- BaFSbTe2 (P21/c, no. 14), keeping the BaSbSe2F lattice: r²SCAN+D3(BJ) mean nearest-neighbour (NN) spacing 2.721 Å, Te-site bond distance averaged over the first neighbor shell 2.930 Å
- ScAl2Ga6 (P6/mmm): DFT-r2SCAN (remark: doubtful: two programs disagree under PBEsol) mean nearest-neighbour (NN) spacing 2.662 Å, a 7.703 Å, average nearest-neighbor distance at the 3-coordinate Ga site 2.568 Å
- CsTe5UZr (Pmma, no. 51), +1.5% shear deformation between [001] and [010]: DFT-PBEsol mean nearest-neighbour (NN) spacing 3.075 Å, shortest bond length from Zr to its first coordination sphere 2.890 Å, longest Zr bond length in the first coordination shell 3.099 Å
- GePt7Si6 (P4/mmm, no. 123), keeping the Co7GeSi6 lattice: DFT-PBEsol mean nearest-neighbour (NN) spacing 2.393 Å, Pt-site bond distance averaged over the first neighbor shell 2.455 Å
- Co2NiPd (P4/nmm, no. 129), keeping the Co2PtPd lattice: DFT-PBEsol mean nearest-neighbour (NN) spacing 2.541 Å, average nearest-neighbor distance at the 12-coordinate Ni site 2.582 Å
- KPrS2 (R-3m), +1.6% biaxial strain in the (0001) plane, other dimensions held: DFT-PBEsol (remark: doubtful: the cell may not be fully relaxed) mean nearest-neighbour (NN) spacing 2.933 Å, shortest bond length from S to its first coordination sphere 2.833 Å, longest S bond length in the first coordination shell 2.833 Å
- CaO3Sb (R-3, no. 148), +1.5% shear deformation between [11-20] and [0001]: DFT-HSE06 mean nearest-neighbour (NN) spacing 2.087 Å, shortest bond length from Ca to its first coordination sphere 2.317 Å, longest Ca bond length in the first coordination shell 2.583 Å
- ludlockite As10Fe4O22Pb, +1% biaxial strain in (001), no Poisson relaxation: r²SCAN+rVV10 (remark: not the ground state) mean nearest-neighbour (NN) spacing 1.820 Å, shortest bond length from Pb to its first coordination sphere 2.519 Å, longest Pb bond length in the first coordination shell 2.940 Å
- AgClK2 (Cmcm, no. 63), +4.5% shear deformation between [001] and [100]: DFT-r2SCAN mean nearest-neighbour (NN) spacing 3.025 Å, shortest bond length from Cl to its first coordination sphere 3.099 Å, longest Cl bond length in the first coordination shell 3.312 Å
- AlNi6Zr (P4/mmm, no. 123), keeping the ZrCoNi6 lattice: DFT-r2SCAN mean nearest-neighbour (NN) spacing 2.503 Å, average nearest-neighbor distance at the 12-coordinate Al site 2.522 Å
- CaLa2O6Rh (R-3, no. 148), -2.25% biaxial strain in (0001), no Poisson relaxation: DFT-r2SCAN mean nearest-neighbour (NN) spacing 2.068 Å, shortest bond length from Rh to its first coordination sphere 1.970 Å, longest Rh bond length in the first coordination shell 1.970 Å
- Ge2Al2S5 (P-3m1), on the lattice of Ge2Ga2S5: r²SCAN+rVV10 mean nearest-neighbour (NN) spacing 2.509 Å, average nearest-neighbor distance at the 3-coordinate Al site 2.344 Å
- Au2MnPt9 (P4/mmm, no. 123), +1.5% biaxial strain in (100), no Poisson relaxation: DFT-PBEsol mean nearest-neighbour (NN) spacing 2.764 Å, shortest bond length from Mn to its first coordination sphere 2.735 Å, longest Mn bond length in the first coordination shell 2.791 Å
- wurtzite indium monophosphide (P63mc, no. 186), +2.25% shear deformation between [0001] and [1-100]: DFT-HSE06 mean nearest-neighbour (NN) spacing 2.548 Å, shortest bond length from P to its first coordination sphere 2.547 Å, longest P bond length in the first coordination shell 2.560 Å
- Cs4SSeTe4Tl4 (P-1, no. 2), -2.25% biaxial strain in (001), no Poisson relaxation: DFT-r2SCAN mean nearest-neighbour (NN) spacing 3.014 Å, shortest bond length from S to its first coordination sphere 2.621 Å, longest S bond length in the first coordination shell 2.621 Å
- LiNbO3-type zinc tin trioxide (R3c, no. 161), +1.5% biaxial strain in (11-20), no Poisson relaxation: DFT-HSE06 mean nearest-neighbour (NN) spacing 2.026 Å, shortest bond length from O to its first coordination sphere 2.015 Å, longest O bond length in the first coordination shell 2.384 Å
- Cd2Se3Sn2Te (Amm2, no. 38), keeping the Pb2Sn2Se3Te lattice: r²SCAN+rVV10 mean nearest-neighbour (NN) spacing 2.740 Å, average nearest-neighbor distance at the 5-coordinate Cd site 3.017 Å
- Co5FePd (R3m, no. 160), -2.4% strain along the [11-20] axis, no transverse cell relaxation: DFT-PBEsol mean nearest-neighbour (NN) spacing 2.431 Å, shortest bond length from Co to its first coordination sphere 2.405 Å, longest Co bond length in the first coordination shell 2.637 Å
- Ag2GeSiTe4 (Fmm2, no. 42), +2% strain along the [001] axis, no transverse cell relaxation: DFT-HSE06 mean nearest-neighbour (NN) spacing 2.641 Å, shortest bond length from Te to its first coordination sphere 2.493 Å, longest Te bond length in the first coordination shell 2.950 Å
- Rh4PtSi2 (R-3m), on the lattice of Rh4NiSi2: DFT-r2SCAN mean nearest-neighbour (NN) spacing 2.386 Å, average nearest-neighbor distance at the 8-coordinate Pt site 2.589 Å
- AlIrO4 (I41md, no. 109), +2% strain along the [110] axis, no transverse cell relaxation: DFT-r2SCAN mean nearest-neighbour (NN) spacing 1.901 Å, shortest bond length from Ir to its first coordination sphere 1.934 Å, longest Ir bond length in the first coordination shell 1.988 Å
- BaSrMgGa2Sb4 (Cm), on the lattice of BaSrMgGa2As4: DFT-r2SCAN mean nearest-neighbour (NN) spacing 2.785 Å, Sb-site bond distance averaged over the first neighbor shell 2.692 Å
- Cd2GeSiAs4 (P1), on the lattice of Hg2GeSiAs4: DFT-r2SCAN mean nearest-neighbour (NN) spacing 2.428 Å, average nearest-neighbor distance at the 4-coordinate Cd site 2.618 Å
- CdMgRh8Si2Zn4 (I4/mmm, no. 139), +3% shear deformation between [001] and [100]: DFT-r2SCAN mean nearest-neighbour (NN) spacing 2.538 Å, shortest bond length from Rh to its first coordination sphere 2.499 Å, longest Rh bond length in the first coordination shell 3.008 Å
- SrCaCu4O4 (I-4m2), +4.5% shear strain between [100] and [001]: DFT-HSE06 mean nearest-neighbour (NN) spacing 1.948 Å
- Pd5Ru (C2/m, no. 12), +1.6% strain along the [100] axis, no transverse cell relaxation: DFT-r2SCAN mean nearest-neighbour (NN) spacing 2.722 Å, shortest bond length from Pd to its first coordination sphere 2.682 Å, longest Pd bond length in the first coordination shell 2.816 Å
- Rh3Y2Zr2 (R-3m, no. 166), +1% biaxial strain in (0001), no Poisson relaxation: DFT-r2SCAN mean nearest-neighbour (NN) spacing 2.830 Å, shortest bond length from Rh to its first coordination sphere 2.761 Å, longest Rh bond length in the first coordination shell 3.392 Å
- KNbS3 (Amm2, no. 38), -3.6% strain along the [001] axis, no transverse cell relaxation: DFT-PBEsol mean nearest-neighbour (NN) spacing 2.457 Å, longest Nb bond length in the first coordination shell 2.412 Å
- Hg2MgTe6Zn3 (C2, no. 5), +1.6% biaxial strain in (001), no Poisson relaxation: DFT-HSE06 mean nearest-neighbour (NN) spacing 2.736 Å, shortest bond length from Hg to its first coordination sphere 2.852 Å, longest Hg bond length in the first coordination shell 2.862 Å
- I2SeSr2 (R-3m, no. 166), keeping the Sr2TeI2 lattice: HSE06+D3 mean nearest-neighbour (NN) spacing 3.258 Å, average nearest-neighbor distance at the 6-coordinate Se site 3.239 Å
- BPtRh2Sc (P4/mmm, no. 123), keeping the ScRh2NiB lattice: DFT-PBEsol mean nearest-neighbour (NN) spacing 2.146 Å, average nearest-neighbor distance at the 2-coordinate Pt site 1.925 Å
- Pt3Se8Sn (C2/m, no. 12), +1.12% shear deformation between [010] and [100]: r²SCAN+D3(BJ) mean nearest-neighbour (NN) spacing 2.530 Å, shortest bond length from Se to its first coordination sphere 2.516 Å, longest Se bond length in the first coordination shell 2.694 Å